Simulation summary

Within harmonic transition-state theory on optB88-vdW//rev-vdW-DF2, the reaction HCN* → CN* + H* on Ru(10-11) (remark: the same calculation in rev-vdW-DF2 missed its lab check on barriers) is found to have a log10(k_f/s⁻¹) at 200 °C of 8.3, a log10(k_f/s⁻¹) at 300 °C of 9.2, a log10(k_f/s⁻¹) at 400 °C of 9.8, a log10 k_b (s⁻¹ per site, unit coverages) at 300 °C of 5.7 and a log10 of the reactive sticking probability at 300 °C of 0.0.